Calculated properties

formula  symmetry  system  theory  remark  result
gas-phase dissociation BH3(NCMe)⁺ → BH3 + MeCN⁺  -  NCMe: acetonitrile  ωB97M-V//ωB97X-D3(BJ)  not checked against measurements  dissociation energy D_0 3.92 eV
gas-phase electron-impact dissociative ionization Rh(allyl) + e⁻ → Rh⁺ + allyl + 2e⁻  -  -  PBE0-D3(BJ)//ωB97X-D3(BJ)  not checked against measurements; an atom's spin-orbit lowering may be too small  0 K thermochemical threshold energy 10.41 eV
InGaZnO4 (amorphous)  -  O atom (bonded to 1 In and 2 Ga; 3.20 Å from the defect) at an O vacancy (charge 0; the missing O was bonded to 3 In and 1 Ga; nearest metals Ga at 1.4 Å, In at 1.9 Å, In at 2.2 Å, In at 2.6 Å and Ga at 3.4 Å)  HSE06 on r2SCAN geometries  such values missed their lab check; a learned potential made the glass  oxygen-17 quadrupolar coupling C_Q 3.03 MHz
isolated neutral Co–Rh atom pair  -  lowest electronic state found, spin-unrestricted  scalar-relativistic Hartree-Fock  unlike r2SCAN's  2M_S at R = 1.5 Å 4; 2M_S at R = 1.8 Å 6; 2M_S at R = 2 Å 6
4H-SiC  P63mc  P on C's site next to interstitial H, in its lowest form at each charge  DFT-HSE06  not checked against measurements  relaxation volume in charge state 0 14.1 Å^3; strain derivative of the formation energy in charge state 0 under tensile biaxial strain in the (001) plane -351 meV/%; dE_f/dε for uniaxial stress ∥ [100] (ε > 0 in tension, q = 0, min. over orientations) -141 meV/%; maximum ∂E_form/∂ε over orientations, uniaxial tension along [100] with lateral relaxation, charge state 0 -138 meV/%
clean germanium (111) surface with a 2×2 array of adatoms  -  reaction SiH3CH3(g) → SiH2CH3* + H* (dissociative adsorption; SiH2CH3 goes to the Ge rest atom and H to the Ge adatom) at an adatom and the nearest rest atom (bare Ge and bare Ge), 1.66 nm² cell  transition-state theory on rev-vdW-DF2//r2SCAN+rVV10  r2SCAN+rVV10 missed its lab check on barriers; a lower path may exist  log rate (base 10, s⁻¹ per free site) with the gas at 1 Torr as the initial state, at 300 °C -4.1; log rate (base 10, s⁻¹ per free site) with the gas at 1 Torr as the initial state, at 400 °C -3.3; log rate (base 10, s⁻¹ per free site) with the gas at 1 Torr as the initial state, at 500 °C -2.6; log10 of the rate coefficient in s⁻¹ for crossing the barrier out of the adsorbed state at 300 °C 3.7; log10 of the rate coefficient in s⁻¹ for crossing the barrier out of the adsorbed state at 400 °C 4.8; log10 of the rate coefficient in s⁻¹ for crossing the barrier out of the adsorbed state at 500 °C 5.6
amorphous TiO2 with 4.1 OH per nm²  -  reaction O-H* + hexyne → O-(hexyne·H)* (hexyne = 3-hexyne), 1.46 nm² cell, gas at 10 Pa  transition-state theory on HSE06-D3(BJ)//r2SCAN+rVV10  r2SCAN+rVV10 missed its lab check on sticking probabilities; one patch of a glass that a learned potential made; the saddle may be that of another motion  Arrhenius activation energy of the reaction from the adsorbed state at 250 °C 1.09 eV; log10 of the rate constant from the adsorbed state in s⁻¹ at 250 °C 1.1; log10 kr (reverse reaction, kr in s⁻¹) at 250 °C -0.1; log10 of the site-normalised forward rate (s⁻¹) at 250 °C, reverse step neglected -2.2
sapphire (aluminum oxide)  -  In dopant on an Al site (In_Al), charge -1, spin 1/2, about C3 symmetry, nucleus: O with 4 Al at 1.86 to 1.99 Å, 3.12 Å from the atom with the most spin, mean of 3 alike  DFT-HSE06  this charge is never the stable one  principal component of A(¹⁷O) with the smallest absolute value -26.5 MHz; ¹⁷O HFC principal value Aii (second largest in magnitude) -26.6 MHz; principal component of A(¹⁷O) with the largest absolute value -32.2 MHz; core correction A1c to the ¹⁷O Fermi-contact hyperfine coupling 0.80 MHz
ethylcyclopentadienyl adlayer on the mixed Al/Ni-terminated NiAl(110) surface  -  1.64 nm² cell  optB88-vdW//rev-vdW-DF2  not checked against measurements; lies above a mixture of thinner and denser layers in rev-vdW-DF2  average formation energy per adsorbate at a coverage of 3.0 nm⁻², relative to gas-phase CH4 and H2 6.67 eV
Sr in place of Al at the 180° domain wall on (10-10) in wurtzite AlN  -  the zigzag inversion boundary IDB*, charge -1, one defect per 93 Å² of wall, wall moving held flat  PBEsol on r2SCAN+rVV10 geometries  not checked against measurements  DW migration barrier, defect-free, same wall area 2.868 eV
(101)-oriented α-cristobalite SiO2 with 4.9 single surface silanol groups per square nanometer  -  etch step (*O)3Si(SH) + HF(g) + H2O(g) → (*O)3SiF + H2O(g) + H2S(g) (HF replacing SH, with H2O as the proton's relay), 1.63 nm² cell  HSE06-D3(BJ)//r2SCAN+rVV10  r2SCAN+rVV10 missed its lab check on barriers  activation energy Ea with respect to the adsorbed reactant state 1.35 eV; transition-state energy relative to the separated reactants 0.09 eV; backward barrier from the surface-bound products 1.66 eV
a-In–Ga–Zn–O with cation ratio In:Ga:Zn = 1:3:6  -  Zn atom (bonded to 4 O; 3.45 Å from the defect) at an O vacancy holding one H (charge -1; as H on metal; the missing O was bonded to 1 Ga and 3 Zn; nearest metals Ga at 1.8 Å, Zn at 1.9 Å, Zn at 2.2 Å, Zn at 2.6 Å and Zn at 3.3 Å)  DFT-r2SCAN  such values missed their lab check; a learned potential made the glass; metals trap two of the electrons, and in HSE06 such forms are almost never as stable as charge +1  QCC C_Q for Zn-67 48.0 MHz; ηQ 0.35
wz-ZnO with a cation-site Mg concentration of 41.7%  -  stress-free, one quasi-random Zn28Mg20O48 cell  DFT-PBEsol  not checked against measurements  lattice constant a 3.250 Å; c lattice parameter 5.167 Å
adlayer of atomic Si on Si-terminated tetragonal WSi2(112)  -  1.24 nm² cell  rev-vdW-DF2  not checked against measurements  average formation energy per adsorbate at a coverage of 0.8 nm⁻², relative to gas-phase SiH4 and H2 -0.16 eV; average formation energy per adsorbate at a coverage of 2.4 nm⁻², relative to gas-phase SiH4 and H2 -0.16 eV; average formation energy per adsorbate at a coverage of 4.8 nm⁻², relative to gas-phase SiH4 and H2 -0.19 eV; average formation energy per adsorbate at a coverage of 12.1 nm⁻², relative to gas-phase SiH4 and H2 -0.07 eV
diamond cubic Si  Fd-3m  Be on Si's site  DFT-HSE06  -  d_min(Be–Si), q = 0 2.18 Å; displacement of Be from the lattice site in charge state 0 0.04 Å; d_min(Be–Si), q = -1 2.20 Å; displacement of Be from the lattice site in charge state -1 0.01 Å
amorphous In-Ga-Zn oxide (In:Ga:Zn = 2:2:1)  -  O atom (bonded to 3 In; 2.97 Å from the defect) at interstitial H (charge -1; as a hydroxyl; nearest metals In at 2.6 Å, In at 2.6 Å, In at 2.7 Å, Ga at 2.8 Å and In at 2.8 Å)  LAK on r2SCAN geometries  such values missed their lab check; a learned potential made the glass; it may ionize in a larger cell; metals trap two of the electrons, and in HSE06 such forms are almost never as stable as charge +1  oxygen-17 quadrupolar coupling C_Q 3.85 MHz